Relaxed structures from a DFT study of the gas-phase abstraction Co(tmeda)Cl2 + OH → Co(CH3N(CH3)CH2CHN(CH3)CH3)Cl2 + H2O; tmeda: tetramethylethylenediamine

They can include metastable forms and fragments. Learned potentials proposed many of the starting structures.

The products' complex (6 C, 2 Cl, 1 Co, 17 H, 2 N and 1 O atoms, triplet), relaxed in ωB97X-D3(BJ):
29
pbc="F F F"
Co -0.357 -0.952 0.911
C 1.639 1.128 1.858
H 2.054 2.149 1.759
H 1.479 0.907 2.922
H 2.352 0.396 1.455
N 0.364 1.001 1.146
C -0.661 1.878 1.726
H -0.353 2.939 1.665
H -1.615 1.742 1.201
H -0.817 1.605 2.779
C 0.499 1.19 -0.319
H 0.421 2.261 -0.598
H 1.495 0.831 -0.605
C -0.564 0.302 -0.915
H 0.463 -2.584 2.666
H -1.602 0.57 -0.693
N -0.424 -0.264 -2.154
C 0.877 -0.466 -2.77
H 1.469 0.459 -2.735
H 1.437 -1.275 -2.271
H 0.724 -0.726 -3.827
C -1.448 -1.223 -2.543
H -1.181 -2.237 -2.195
H -2.406 -0.948 -2.082
H -1.556 -1.232 -3.639
Cl 1.424 -2.161 0.214
Cl -2.585 -1.222 1.123
O -0.116 -1.85 2.926
H -1.012 -2.218 2.992

The reactants' complex (6 C, 2 Cl, 1 Co, 17 H, 2 N and 1 O atoms, triplet), relaxed in ωB97X-D3(BJ):
29
pbc="F F F"
Co -1.372 -0.31 0.426
C 0.492 -0.212 2.759
H -0.354 0.193 3.33
H 0.444 -1.305 2.784
H 1.436 0.14 3.208
N 0.394 0.262 1.362
C 0.57 1.73 1.382
H 1.59 1.971 1.729
H -0.17 2.169 2.057
H 0.396 2.163 0.393
C 1.439 -0.377 0.531
H 2.443 -0.064 0.872
H 1.345 -1.462 0.67
C 1.234 -0.011 -0.93
H 1.976 -0.53 -1.561
H 1.388 1.065 -1.078
N -0.142 -0.354 -1.349
C -0.191 -1.709 -1.931
H 0.357 -1.728 -2.891
H -1.239 -1.993 -2.088
H 0.253 -2.429 -1.234
C -0.669 0.622 -2.318
H -1.693 0.332 -2.587
H -0.039 0.653 -3.226
H -0.707 1.617 -1.855
Cl -1.143 -2.379 1.162
Cl -3.267 -0.795 -0.573
O -1.925 1.363 0.625
H -2.847 1.379 0.333
